Calculated properties

1. amorphous 3:1:2 indium-gallium-zinc oxide, In atom (bonded to 5 O; 3.75 Å from the defect) at interstitial H (charge -1; as a hydroxyl; nearest metals Zn at 2.4 Å, Zn at 2.4 Å, Zn at 2.6 Å, In at 2.6 Å and In at 2.7 Å): r2SCAN meta-GGA (remark: such values missed their lab check, which had only other elements; a learned potential made the glass; it may ionize in a larger cell; metals trap two of the electrons, and in HSE06 such forms are almost never as stable as charge +1) QCC C_Q for In-115 -314 MHz, quadrupolar asymmetry parameter ηQ 0.52